PBEsol gives NiCo2Fe6Si3 in Imm2 a calculated band gap of 0.00 eV.